Computed values

r²SCAN predicts that PdSr2 (I4/mmm) has a lattice constant a of 3.808 Å, a lattice parameter c of 14.37 Å, a mass density of 4.488 g/cm³ and a mean NN distance of 3.227 Å.

r²SCAN predicts that CdO5SiSn (C2/c) (-2.4% axial strain in the [001] direction) has a lattice constant a of 6.714 Å, a unit-cell parameter b of 8.777 Å, a lattice parameter c of 7.096 Å, a mass density of 5.878 g/cm³, a mean NN distance of 1.780 Å and a longest center-to-vertex distance in the Cd coordination polyhedron of 2.447 Å.

HSE gives FLi a lattice constant a of 4.011 Å, a mass density of 2.670 g/cm³, a mean NN distance of 2.005 Å and a mean nearest-neighbour (NN) distance of lithium for a coordination number of 6 of 2.005 Å. As measured, it has a = 4.018 Å and a density of 2.64 g/cm³ (cubic, 298 K).

HSE predicts that ordered In0.75Al0.25P0.75As0.25 (Cm) has a lattice constant a of 8.268 Å, a unit-cell parameter b of 8.254 Å, a lattice parameter c of 7.138 Å, a mass density of 4.500 g/cm³, a mean NN distance of 2.456 Å and a conventional unit cell angle β of 125.2 deg.

r²SCAN gives AuInS2 (R-3m) a lattice constant a of 3.884 Å, a lattice parameter c of 21.91 Å, a mass density of 6.544 g/cm³, a mean NN distance of 2.368 Å, a min. In–1NN distance of 2.628 Å and a longest center-to-vertex distance in the In coordination polyhedron of 2.628 Å.

r²SCAN gives Cl5Fr2NbSe (I4mm) a lattice constant a of 7.532 Å, a lattice parameter c of 10.66 Å, a mass density of 4.367 g/cm³, a mean NN distance of 2.719 Å, a min. Nb–1NN distance of 2.333 Å and a longest center-to-vertex distance in the Nb coordination polyhedron of 2.591 Å.

r²SCAN predicts that IrRh3 (P-6m2) has a lattice constant a of 2.709 Å, a lattice parameter c of 8.740 Å, a mass density of 14.97 g/cm³ and a mean NN distance of 2.687 Å.

r²SCAN gives FrK4Br5 (Immm) (+1.2% uniaxial strain along [010]) a lattice constant a of 4.750 Å, a unit-cell parameter b of 6.979 Å, a lattice parameter c of 24.11 Å, a mass density of 3.237 g/cm³, a mean NN distance of 3.313 Å and a min. Fr–1NN distance of 3.490 Å.

GGA-PBEsol gives CoEuFeP2 (I-4m2) a lattice constant a of 3.699 Å, a lattice parameter c of 10.66 Å, a mass density of 7.488 g/cm³ and a mean NN distance of 2.348 Å.

HSE predicts that AsCaMgPSr (Cmc21) has a lattice constant a of 4.310 Å, a unit-cell parameter b of 16.63 Å, a lattice parameter c of 7.258 Å, a mass density of 3.293 g/cm³, a mean NN distance of 2.758 Å and a min. Sr–1NN distance of 3.080 Å.

r²SCAN predicts that ordered Cd0.5Hg0.5Se0.25S0.5Te0.25 (Pm) (+2% axial strain in the [010] direction) has a lattice constant a of 7.049 Å, a unit-cell parameter b of 4.430 Å, a lattice parameter c of 7.413 Å, a mass density of 6.432 g/cm³, a mean NN distance of 2.615 Å and a min. Te–1NN distance of 2.792 Å.

r²SCAN predicts that Cu2S3Si (Cmc21) (-2% axial strain in the [100] direction) has a lattice constant a of 10.69 Å, a unit-cell parameter b of 6.404 Å, a lattice parameter c of 6.062 Å, a mass density of 4.023 g/cm³, a mean NN distance of 2.167 Å and a min. Si–1NN distance of 2.092 Å. Experiment gives Cu2S3Si (high-temperature form, Cmc21) a = 3.684, c = 6.004 Å (298 K, on the paper's own axes). Experiment gives unstrained Cu2S3Si (high-temperature form, Cmc21) a density of 3.81 g/cm³.